Simulation summary

[RPBE ΔSCF on r²SCAN+rVV10 geometries] clean Pd(111), C atom (bonded to H and 2 C, and to 2 Pd of the surface) of intact adsorbed Ru(EtCp)2, adsorbed at a surface density of 0.95 × 10¹⁴ per cm² (remark: its lab check passed, but had no case like this; partly dissociated, with a bond stretched by over 18%): C 1s binding energy (referenced to the Fermi level, calibrated to one measured line) = 284.13 eV
[PBE0-D3(BJ)/SMD//B3LYP-D4] the aqueous cleavage of the Ge-Ge bond of Ge(GeH3)(OH)2-GeH3 (a cluster model of germanium) by OH⁻, 4 further explicit waters, etchant at 1 mol/L, associative path (remark: this method missed its lab check): free energy of the product complex with respect to the isolated reactants at 25 °C = 10.5 kJ mol⁻¹
[PBEsol on r²SCAN geometries] Ni2Al3 (P-3m1), substitutional Ta on the Al site (Ta_Al), most favorable crystallographically distinct site (remark: not checked against measurements): dissolution energy of Ta with elemental bulk Ta and Al as reference states = 1.59 eV
[DD-PBE0 on HSE06 geometries] ordered Hf0.5Zr0.5O2 (Pc), substitutional Sr on the Hf site paired with substitutional La on the Zr site (Sr_Hf–La_Zr), polar orthorhombic phase, Hf and Zr in alternate (001) planes, charge 0, spin 1/2, about C1 symmetry, nucleus: O with 2 Zr at 2.06 to 2.13 Å and 1 Hf at 2.15 Å, 2.75 Å from the atom with the most spin (remark: the defect's images may have set the spin's place): isotropic hyperfine interaction with the oxygen-17 nucleus = -3.68 MHz, ¹⁷O dipolar hyperfine coupling T (A∥ = a_iso + 2T) = -4.59 MHz, eQV_zz/h at the ¹⁷O nucleus = 1.17 MHz, site spin magnetisation (Voronoi-cell integration) = 0.025 electrons
[r²SCAN+rVV10 with HSE06 band edges] orthorhombic Sb2Se3 (Pnma), Sn on Se's site, on the 4c site with 3 Sb neighbours at a mean 2.87 Å: (2+/4+) defect level above the top of the valence band = 0.59 eV, (2+/4+) defect level below the bottom of the conduction band = 0.83 eV, (0/2+) defect level above the top of the valence band = 0.59 eV, (0/2+) defect level below the bottom of the conduction band = 0.82 eV
[HSE06 on r²SCAN geometries] amorphous In-Ga oxide (In:Ga = 3:1), O atom (bonded to 2 In and 1 Ga; 3.72 Å from the defect) at interstitial H (charge +1; as a hydroxyl; nearest metals Ga at 2.5 Å, In at 2.5 Å, In at 2.6 Å, In at 2.6 Å and In at 3.1 Å) (remark: such values missed their lab check; a learned potential made the glass): C_Q (e²qQ/h) of ¹⁷O = 4.54 MHz
[r²SCAN+rVV10] polar orthorhombic (Pca21) Hf0.5Zr0.5O2 with Ta on 12.5% of the cation sites and N on 6.25% of the anion sites, fully relaxed (zero stress), one Hf14Zr14Ta4O60N4 SQS realization, single ferroelectric domain, Voigt axes 1 ∥ long lattice vector and 3 ∥ P counted from fluorite: clamped-ion piezoelectric stress constant e33 = 0.64 C m⁻², ion-relaxation contribution to e33 = -1.95 C m⁻², clamped-ion C33 = 454 GPa
[DFT-r2SCAN] ordered Mg0.5Zn0.5O (Pmc21), substitutional Li on the Mg site (Li_Mg), alloy with ordered site occupancies: N_unpaired (q = 0) = 1, N_unpaired (q = -1) = 0.0
[DD-RSH-CAM] zinc-blende GaSb (F-43m), Mn in an interstitial position (Mn_i) (remark: an unsure finite-size correction; a lower state may be missing; spin-orbit coupling matters here, and is left out; a less sure level; may be too deep; less sure for a partly filled d or f shell; a charge may not be stable; this method missed its lab check): (0/+) defect level above the top of the valence band = 0.91 eV, donor ionization energy (0/+) = 0.10 eV
[HISS] near-interfacial V_O in an amorphous La2O3/HfO2 bilayer, both layers amorphous, 4-coordinated site (all La) in amorphous La2O3, 5.8 Å away from interface 2 (remark: one site in one model; includes a wider rearrangement of the stack; not converged with the cell's size; a lower structure may be missing; the same calculation in HSE06 missed its lab check): E_t − E_v (+2/+1), a-La2O3 = 3.79 eV
[r²SCAN ΔSCF on r²SCAN+rVV10 geometries] bare hexagonal La2O3(0001), surface O atom (bonded to 2 La, and to C of the adsorbate; 1.2 Å above the adsorbate-free surface's top heavy atom) beside reacted hexafluorobutadiene (split into 3 × F (on La) and C4F3 (on La and O)), coverage 0.83 per nm² (remark: its lab check passed, but had no case like this; the substrate's O line converged slowly; other products may be lower): O 1s core-level shift excluding final-state screening, relative to the same line of the substrate = 2.31 eV
[r²SCAN+rVV10] tetragonal ZrO2 (P42/nmc) with cation sites 3.12% occupied by Sr and O sites 1.56% vacant for compensation and 3.12% vacant uncompensated, zero stress, one Zr31SrO61 special quasirandom structure (SQS) (remark: this method missed its lab check): energy relative to the polar orthorhombic Pca2_1 phase = 10.7 meV per formula unit
[DFT-HSE06] corundum (Al2O3), substitutional Mg on the Al site paired with substitutional C on the Al site (Mg_Al–C_Al), defect charge +3, electron spin 3/2, point symmetry ~C1 (remark: the ground state is unsure): total net spin on aluminum atoms = -0.06 electrons, total net spin on carbon atoms = 0.00 electrons, total net spin on magnesium atoms = 0.00 electrons, total net spin on oxygen atoms = 3.06 electrons
[rev-vdW-DF2] IrCl3 adsorbed on Ir(111) precovered with 15.5 Zn per nm², 1.03 nm² cell (remark: it may split as it lands): smallest bond length between Ir of the adsorbate and Zn of the surface = 2.44 Å, smallest bond length between Cl of the adsorbate and Zn of the surface = 2.45 Å, maximum Ir–Cl bond distance in the adsorbate = 2.38 Å
[RPBE on rescaled r²SCAN geometries] an extra N atom in amorphous Ta50C25N25, in one cell, at the highest saddle of the easiest endless path, with nearby atoms C 1.48, Ta 2.06, Ta 2.06, Ta 2.09 Å away, without zero-point energy (remark: not checked against measurements; a cell of the glass isn't fully settled; the settled glass's own saddles weren't calculated, which makes the barrier unsure; exchange with the host's own atoms wasn't searched, and may be easier; for H in metallic glasses such barriers are mostly above the measured ones; a learned potential made the glass): activation energy of permeability (per atom, from N2 gas) = 1.73 eV
[harmonic transition-state theory on rev-vdW-DF2] the reaction AlCl3* → AlCl2* + Cl* on Al-terminated Al3Ti(110) precovered with 3.6 CH3CH(CH3)O per nm², 1.4 nm² cell (remark: this method missed its lab check on clean surfaces' barriers; the layer rearranges into a higher form than its reference, and a lower one may exist; an adsorbed state may be short-lived; no saddle was found on the path; may be too fast, as any rise to the separated fragments isn't counted): lg(k_fwd/s⁻¹) at 200 °C = 11.2, lg(k_fwd/s⁻¹) at 300 °C = 11.6, lg(k_fwd/s⁻¹) at 400 °C = 11.8